Computed values

Within HSE06-D3(BJ)//r2SCAN+rVV10 with a ωB97M-V cluster correction, the reaction O-MoCl4* + BH3 → O-MoHCl3* + BH2Cl (ligand swap with a co-reactant; following O-H* + MoCl5 → O-MoCl4* + HCl; the grafted Mo is bonded to one O of the surface) on SiO2(101) surface (α-cristobalite) bearing 4.9 OH/nm² as single silanols (1.63 nm² cell) (remark: not checked against measurements) is found to have an adsorption energy before reaction (negative if bound) of -0.90 eV, a reaction energy (from the separated reactants to the separated products) of -0.25 eV, a reaction energy (from the separated reactants to the adsorbed products, before desorption) of -0.97 eV and a desorption energy of the gaseous product of 0.72 eV.

Within r2SCAN+rVV10, one H2O molecule in amorphous AlN (at one cell's lowest site, centred 2.15 Å from the nearest atom of the undisturbed glass, closest contact H to N 1.44 Å, at rest) (remark: a learned potential made the glass; for the intact gas, which may also react with the glass) is found to have a Bader charge of the molecule of -0.24 e, a longest bond length in the molecule of 1.092 Å, a largest displacement of an atom of the glass of 0.28 Å and a strain energy of the glass of 0.84 eV.

The Al-O pair (Al_{Ge}–O_{i}) in Ge (at the measured lattice, charge -1, atom: Al with 1 O at 1.69 Å and 3 Ge at 2.41 to 2.43 Å, part of the defect) was studied in HSE06 ΔSCF on r2SCAN geometries (remark: such values missed their lab check, which had only other elements; one k-point can split like atoms by about 0.3 eV), where its core-level Al 2p binding-energy shift (relative to Al on Ge's site at charge -1) equals -0.15 eV.

Within PBEsol ΔSCF on r2SCAN+rVV10 geometries, a surface O atom (bonded to Si, and to Hf of the adsorbate; level with the adsorbate-free surface's top heavy atom; one of 2 alike) beside the adsorbed product of the step O-H* + O-Hf(NEtMe)3* → (O)2Hf(NEtMe)2* + HNEtMe (earlier: Hf(NEtMe)4 binds at O-H and loses NEtMe as HNEtMe) on Si(100)-2×1 surface saturated with H–Si–Si–OH dimers, all oriented the same way within a row (coverage 0.85 per nm²) (remark: its lab check passed, but had no case like this; the product may have lower forms) is found to have a core-level O 1s binding energy (from the vacuum level of the adsorbate-free surface, calibrated to one measured line) of 535.17 eV.

Within ωB97M-V//r2SCAN+rVV10, the reaction N-H* + Ru(tmm)(CO)3 → N-Ru(CO)3(tmm·H)* (Ru(tmm)(CO)3 = tricarbonyl(trimethylenemethane)ruthenium) at a full inhibitor layer of HCOOH (bound by HCOOH + NH2* → CHO2* + NH3; 4.3 per nm²), less one molecule per cell, on amorphous Si3N4 with surface densities of 4.3 NH2 and 4.3 NH per nm² (1.16 nm² cell) (remark: not checked against measurements; from a constrained structure, not a true saddle; its edge-sharing tetrahedra may be unusually reactive; one patch of a glass that a learned potential made; the slab has a lower form; the true top may be higher) is found to have a transition-state energy (relative to the separated reactants) of 0.86 eV, an activation barrier (from the adsorbed state) of 1.54 eV and a shift of the transition-state energy by the inhibitor (inhibited less uninhibited surface, each at its best site) of 0.31 eV.

Within detailed balance with unit sticking on rev-vdW-DF2, SiCl3F adsorbed on Si-terminated C54-TiSi2(111) (remark: this method missed its lab check on binding energies) is found to have a log10 of the desorption rate constant in s⁻¹ (200 °C) of 12.8, a log10 of the desorption rate constant in s⁻¹ (300 °C) of 13.2 and a log10 of the desorption rate constant in s⁻¹ (400 °C) of 13.6.

Within HSE06 hybrid DFT, interstitial Li in monoclinic HfO2 (P21/c) (in the lowest form on its migration path) (remark: not checked against measurements) is found to have a relaxation volume (charge +1, Fermi level at the valence band top) of 2.6 Å³ and a relaxation volume (charge +1, Fermi level at the conduction band bottom) of 2.6 Å³.

Within HSE06 + Boltzmann transport with a constant relaxation time, LaOsGe3 (I4mm) (r2SCAN structure) (remark: the same calculation in r2SCAN missed its lab check on Hall coefficients for a constant mean free path) is found to have an ordinary weak-field Hall coefficient at 295 K (negative if electron-like) (field along a) of 3.35 ×10⁻¹⁰ m³/C, an ordinary weak-field Hall coefficient at 295 K (negative if electron-like) (field along c) of 4.84 ×10⁻¹⁰ m³/C and an ordinary weak-field Hall coefficient at 295 K (negative if electron-like) (averaged over directions) of 3.85 ×10⁻¹⁰ m³/C.

CaAu2 (Imma) (r2SCAN structure, axes a < b < c) was studied in HSE06 + Boltzmann transport with a constant relaxation time (remark: the same calculation in r2SCAN missed its lab check on Hall coefficients for a constant mean free path), where its ordinary weak-field Hall coefficient at 295 K (negative if electron-like) (field along a) equals -4.30 ×10⁻¹⁰ m³/C, its ordinary weak-field Hall coefficient at 295 K (negative if electron-like) (field along b) equals -1.44 ×10⁻¹⁰ m³/C, its ordinary weak-field Hall coefficient at 295 K (negative if electron-like) (field along c) equals -2.29 ×10⁻¹⁰ m³/C and its ordinary weak-field Hall coefficient at 295 K (negative if electron-like) (averaged over directions) equals -2.67 ×10⁻¹⁰ m³/C.

double-layer α-In2Se3 with an AbBcA lower layer (4-fold side down) and a BaCcB upper layer (4-fold side up) (under a vertical pressure of 1 GPa, sites lettered from the bottom, anions in capitals) was studied in HSE06 on r2SCAN+rVV10 geometries (remark: not checked against measurements; a layer's own planes slip at some shifts, so it may keep its form only by symmetry), where its calculated band gap equals 1.32 eV.

Within binary-encounter-Bethe (BEB) theory on Hartree-Fock orbitals with an ωB97M-V threshold, gaseous Zr(NH2) (name: amidozirconium) (remark: not checked against measurements; Hartree-Fock's electronic state may differ from DFT's; a ground state's spin is unsure) is found to have a total electron-impact ionization cross section at 50 eV of 9.00 Å², a total electron-impact ionization cross section at 70 eV of 8.80 Å², a total electron-impact ionization cross section at 100 eV of 8.14 Å², a total electron-impact ionization cross section at 200 eV of 6.12 Å², a total electron-impact ionization cross section at 500 eV of 3.48 Å² and a total electron-impact ionization cross section at 1000 eV of 2.09 Å².

Within HSE06 on r2SCAN geometries, an O atom (bonded to 3 In; 3.27 Å from the defect) at interstitial H (charge -1; as H on metal; nearest metals Zn at 1.6 Å, Ga at 2.0 Å, Zn at 3.0 Å, Zn at 3.1 Å and In at 3.2 Å) in low-density non-crystalline InGaZnO4 (mass density 5.53 g/cm³) (remark: such values missed their lab check; a learned potential made the glass; usually not the lowest form at this charge) is found to have a quadrupole coupling C_Q of ¹⁷O of 4.06 MHz.

Within r2SCAN+rVV10//rev-vdW-DF2, the CoSi(100) surface reaction SiCl3N(C(CH3)(NCH(CH3)2))(CH(CH3)2) → iPr-amd + SiCl3 (Co/Si termination, all species adsorbed) (iPr-amd: N,N'-diisopropylacetamidinate) (remark: not checked against measurements; a lower, chelated state may have been missed; the slab's lower magnetic state isn't used) is found to have a reaction energy (each species adsorbed separately) of -2.00 eV.

Within ωB97M-V//ωB97X-D3(BJ), the gas-phase dissociative ionization e⁻ + Rh(allyl)(CO) → Rh(CO)⁺ + allyl + 2 e⁻ (remark: not checked against measurements; unsure, as CCSD(T) disagrees) is found to have a thermochemical threshold energy at 0 K of 10.39 eV.

Within PBE0-D3(BJ)//ωB97X-D3(BJ), the gas-phase dissociation GeCl2(NHMe2) → GeCl(NHMe2) + Cl (remark: not checked against measurements) is found to have a bond dissociation energy at 0 K of 4.15 eV.

Within HSE06//r2SCAN+rVV10, the reaction OH(surface) + 1/2 Cl2(g) → Cl(surface) + 1/2 O2(g) + 1/2 H2(g) on OH-terminated a-Al2O3 (rearranged) after substitution of Cl for 5.4 OH per nm² (1.11 nm² cell) (remark: not checked against measurements; a rebuilt layer, which a real surface needn't reach; one patch of a glass that a learned potential made) is found to have a mean reaction energy (from zero up to this coverage) of 1.61 eV.

the elementary step AlH2Cl* + * → AlH2* + Cl* on RuAl(100) with Al termination was studied in rev-vdW-DF2 (remark: this method puts whole depositions too far uphill), where its reaction energy (each species adsorbed separately) equals 0.20 eV.

A Ni interstitial defect (Ni_{i}) in zinc-blende BP (F-43m) (neutral, 1e20 defects/cm³) was studied in PBEsol (partly with r2SCAN force constants) + T-matrix and Boltzmann transport (remark: the same calculation in r2SCAN missed its lab check), where its lattice thermal conductivity at 300 K (free paths limited by boundaries to 20 nm) equals 30.1 W/(m K), its lattice thermal conductivity at 300 K (free paths limited by boundaries to 100 nm) equals 77.5 W/(m K) and its lattice thermal conductivity at 300 K (free paths limited by boundaries to 1000 nm) equals 140 W/(m K).

A Cr dopant on a Si site (CrSi) in 4H-SiC (4H polytype, charge 0, spin 1, on the quasi-cubic site of Si, about C3v symmetry, nucleus: C with 3 Si at 1.87 to 1.88 Å and 1 Cr at 1.94 Å, 1.94 Å from the atom with the most spin, mean of 3 alike) was studied in PBEsol on HSE06 geometries, where its isotropic ¹³C hyperfine coupling a equals -14.9 MHz, its axial ¹³C hyperfine coupling b (A∥ = a + 2b) equals -0.47 MHz and its net spin on the atom (in its Voronoi cell) equals -0.025 electrons.

a free pair of neutral arsenic and hafnium atoms (lowest electronic state found, head-on collision, by centre-of-mass energy) was studied in scalar-relativistic MP2 (remark: not checked against measurements), where its distance of closest approach (at 300 eV) equals 0.893 Å and its distance of closest approach (at 1000 eV) equals 0.665 Å.

Within HSE06 on r2SCAN geometries, an O atom (bonded to 3 In and 1 Zn at 2.06 to 2.30 Å) in amorphous In-Zn oxide (In:Zn = 1:1) (defect-free, quenched sample 3) (remark: such values missed their lab check; a learned potential made the glass) is found to have a quadrupole coupling C_Q of ¹⁷O of -3.02 MHz.

Within ωB97M-V//ωB97X-D3(BJ), the gas-phase dissociative ionization e⁻ + Ti(C5Me5)(OMe) → Ti(C5Me5) + OCH3⁺ (rearranged) + 2 e⁻ (remark: not checked against measurements; a ground state's spin is unsure) is found to have a thermochemical threshold energy at 0 K of 12.16 eV.

Al(CH3)Cl2/θ-CuAl2(001) (Al-terminated) was studied in detailed balance with unit sticking on rev-vdW-DF2 (remark: this method missed its lab check on binding energies), where its log10 of the desorption rate constant in s⁻¹ (200 °C) equals 0.3, its log10 of the desorption rate constant in s⁻¹ (300 °C) equals 3.2 and its log10 of the desorption rate constant in s⁻¹ (400 °C) equals 5.2.

Within PBEsol ΔSCF on r2SCAN+rVV10 geometries, an N atom (in C8H23N4Zr; bonded to 2 C and Zr, and to 2 W of the surface) of reacted Zr(NMe2)4 (split into C8H23N4Zr (on W) and H (on W)) on clean W(110) (coverage 0.88 per nm²) (remark: its lab check passed, but had no case like this; other products may be lower) is found to have a core-level N 1s binding energy (from the Fermi level, calibrated to one measured line) of 399.28 eV.